DFT results

Crystal  Space group  Case  Functional  Remark  Result
aluminium nitride  -  complex formed by C replacing N and Ca replacing Al, in its lowest form at each charge  HSE06  not checked against measurements  lowest eigenvalue of the elastic dipole tensor in charge state 0 (positive for lattice expansion) 17.2 eV; intermediate eigenvalue of the elastic dipole tensor in charge state 0 (positive for lattice expansion) 18.0 eV; elastic dipole tensor, max. principal value (q = 0, > 0 for expansion) 22.3 eV
bare (-111) surface of monoclinic ZrO2  -  C atom (bonded to 3 H and C; one of 2 alike) of intact adsorbed acetylacetone (enol), coverage 0.75 per nm²  r²SCAN ΔSCF on r²SCAN+rVV10 geometries  not checked against measurements; at best metastable, as a reacted form is lower  carbon 1s core-level shift relative to C bonded to 3 H and C in acetylacetone vapour, averaged over 2 such atoms -1.21 eV; initial-state part of the C 1s shift (relative to C bonded to 3 H and C in gaseous Hacac, a mean over 2 such atoms) -0.07 eV; final-state (screening) part of the C 1s shift (relative to C bonded to 3 H and C in gaseous Hacac, a mean over 2 such atoms) -1.14 eV
baddeleyite-type hafnium(IV) oxide  -  complex formed by Lu replacing Hf and Ta replacing Hf, charge -1, spin 1/2, about C1 symmetry, nucleus: O with 3 Hf at 2.11 to 2.27 Å and 1 Ta at 2.20 Å, 2.2 Å from the atom with the most spin  r²SCAN on HSE06 geometries  in a test radical the isotropic part was over 25% off the all-electron value  ¹⁷O isotropic hyperfine coupling constant -3.33 MHz; ¹⁷O dipolar hyperfine coupling T (A∥ = a_iso + 2T) -3.83 MHz
β-trisilicon tetranitride  P6_3/m  complex formed by Si on the N site and Si on the N site, charge -1, spin 1/2, on the N site with 3 Si at a mean 1.73 Å and the N site with 3 Si at a mean 1.73 Å, about C1 symmetry, nucleus: Si with 4 Si at 2.17 to 2.25 Å, part of the defect, 3.31 Å from the atom with the most spin  r²SCAN on HSE06 geometries  this charge is never the stable one  local spin population from Voronoi analysis 0.005 electrons
diamond cubic Si  Fd-3m  C on Si's site next to interstitial Cl, net spin 0 μB at charge +1 and 1 μB at charge 0  HSE06  -  mass-weighted displacement ΔQ between charge states +1 and 0 1.62 amu^½ Å; largest atomic displacement between the +1 and 0 charge states 0.21 Å
bare α-Al2O3(0001)  -  reaction AlCl3* + en(g) → AlCl3(en)* (en = ethylenediamine) at a top Al atom (originally bonded to 3 O), 1.37 nm² cell  ωB97M-V//r²SCAN+rVV10  not checked against measurements; a state may be metastable  reaction energy for uptake of the ligand -0.03 eV
zirconium disilicide  Cmcm  neutral Zr vacancy, rich limits set by the pure elements or spontaneous vacancies, ignoring other compounds  r2SCAN  not checked against measurements  defect formation energy (Zr-rich) 3.19 eV; defect formation energy (Si-rich) 1.60 eV
the reaction Ir(CH2CHCH2)3* → Ir(CH2CHCH2)2(CH2CHCH)* + H* on Ir(111) precovered with 5.6 CO per nm²  -  1.61 nm² cell  harmonic transition-state theory on rev-vdW-DF2  this method missed its lab check on clean surfaces' barriers; the barrier may be too high, as the path starts above the reactants' lowest state; may be too fast, as any rise to the separated fragments isn't counted  log10 k_f(200 °C) in s⁻¹ 6.2; log10 k_f(300 °C) in s⁻¹ 7.4; log10 k_f(400 °C) in s⁻¹ 8.2
Ni2Al3  P-3m1  S diffusing interstitially, at rest S takes a site of Ni and pushes that atom out, at the highest saddle for diffusion in three dimensions, S next to 5 Al, host Ni displaced off the lattice sites  r2SCAN  rough, from a coarse k-mesh  relaxation volume 17.2 Å^3
4H-SiC  P63mc  Al on Si's site next to Al on Si's site, 4H polytype, charge 0, spin 1, on the quasi-cubic site of Si and the quasi-cubic site of Si, about Cs symmetry, nucleus: Si with 4 C at 1.83 to 1.90 Å, 1.83 Å from the atom with the most spin  DD-PBE0 on HSE06 geometries  the ground state is unsure; probably depends on the cell's size  local spin population from Voronoi analysis 0.002 electrons
H2 dissociation (H2* → 2 H*) on Rh(111) with 4.0 preadsorbed CHC per nm²  -  1.01 nm² cell  rev-vdW-DF2  this method missed its lab check on clean surfaces' barriers; the surface itself rearranges; an adsorbed state may be short-lived; the top lies below the separated reactants or products  reaction barrier measured from the adsorbed reactant -0.01 eV
α-cristobalite SiO2(101) with 4.9 Q³ silanols/nm²  -  C atom (in C6H18N3Zr; bonded to 3 H and N; one of 2 alike) of the adsorbed product of the step O-Zr(NEtMe)3* + NH3 → O-Zr(NH2)(NEtMe)2* + HNEtMe (earlier: Zr(NEtMe)4 binds at O-H and loses NEtMe as HNEtMe), coverage 0.61 per nm²  PBEsol ΔSCF on r²SCAN+rVV10 geometries  its lab check passed, but had no case like this; the product may have lower forms  C 1s binding energy (referenced to the vacuum level of the adsorbate-free surface, calibrated to one measured line) 290.77 eV